Fe6PtPd in P4/mmm, +2.4% shear strain between [100] and [001]; PET-OMat-S (machine-learned potential); E_strain: 1.615 meV per atom; shear stress: 1.673 GPa
PbGeCSi in P3m1, -1.2% biaxial strain parallel to (0001); PBE (remark: doubtful: it includes the strain energy of another functional's geometry); E_strain: 16.24 meV per atom
ordered Ge₀.₂₅Si₀.₇₅O₂ in P3, -0.5% biaxial strain parallel to (0001); rigid-ion Morse (force field); E_strain: 0.373 meV per atom; mean biaxial stress (tension positive): -0.692 GPa
ordered InTe₀.₂₅Se₀.₂₅S₀.₅ in P3m1, +3% equibiaxial strain in (0001), other strain components zero; MACE-MPA-0+D3(BJ) (machine-learned potential); E_strain: 12.85 meV per atom; mean biaxial stress (tension positive): 2.125 GPa